Simulation summary

According to r2SCAN+U, the cadmium manganese oxide Cd$_{3}$MnO$_{4}$ [Pm$\bar{3}$m] has a formation energy from the elements of -1.46 eV per atom.